First-principles data

CdZn4S4Se (I-4m2); PET-MAD-S 1.6 (machine-learned potential); K0: 69 GPa
In4HfSn2O12 (P1, no. 1); r2SCAN; average distance from Hf to its 6 nearest neighbors: 2.124 angstrom
YCo2AlC (Cmcm, no. 63), (100) facet, 5.7 Å film; HSE06 (remark: doubtful: it includes the strain energy of another functional's geometry); E_surf: 2.26 J/m^2
SrIr2Si2 (I4/mmm, no. 139); HSE06; density of electronic states g(E) within roughly 0.2 eV on either side of the Fermi level: 0.212 states/eV per atom
Pd6Ag2Cu3 (R-3m, no. 166); MS-PBEl; density of electronic states g(E) within roughly 0.4 eV on either side of the Fermi level: 0.783 states/eV per atom
Cs3RbRhO4 (Cm, no. 8); HSE06; average distance from Cs to its 4 nearest neighbors: 2.990 angstrom; average distance from Rb to its 4 nearest neighbors: 2.822 angstrom
Ag7Cu (Cmmm, no. 65); PET-OMat-S (machine-learned potential) (remark: without LO-TO splitting); highest phonon wavenumber at q = 0 (without LO–TO splitting): 169 cm-1
KInS (Cmcm, no. 63), (001) facet, 9.0 Å film; PBEsol; calculated bandgap energy: 1.19 eV
Ti6Ru5Ir (Immm, no. 71); MACE-MPA-0 (machine-learned potential); Voigt–Reuss–Hill shear modulus: 87.07 GPa; E_Hill: 231.6 GPa; Poisson's ratio νH in the Hill approximation: 0.330; isotropic aggregate VP: 6.066 km s⁻¹; shear sound speed (polycrystalline): 3.055 km s⁻¹; ΘD (elastic): 417.2 K
Nb4InC2O (P-6m2, no. 187), neutral Va_In, 32-atom cell; r2SCAN; density of electronic states g(E) within roughly 0.4 eV on either side of the Fermi level: 0.381 states/eV per atom
ScZr3Rh12 (P4/mmm, no. 123), neutral Va_Rh (site 1 of 5), 32-atom cell; r2SCAN; density of electronic states g(E) within roughly 0.4 eV on either side of the Fermi level: 0.857 states/eV per atom
HfTaS2Te2 (P3m1), neutral Hf-on-Ta antisite, 24-atom cell, from the pure elements; r2SCAN+D3(BJ); defect formation enthalpy ΔHf: -1.84 eV
Cd6Hg12Zn3Te19I2 (Cm, no. 8), close pair; r2SCAN (remark: doubtful: the reference from which the result counts may be unsound); pair interaction energy E_int (negative values indicate attraction): 0.420 eV
NbW3C4 (Fmm2, no. 42); r2SCAN; average distance from Nb to its 6 nearest neighbors: 2.241 angstrom
Ru2PtCuAl2 (Cmmm, no. 65); BLYP; average volume per atom: 14.3 Å³/atom
CsRb2MgBr5 (Immm, no. 71), Ba_Rb, 1 in 8; LDA (remark: doubtful: it includes the strain energy of another functional's geometry); substitutional energy: 0.40 eV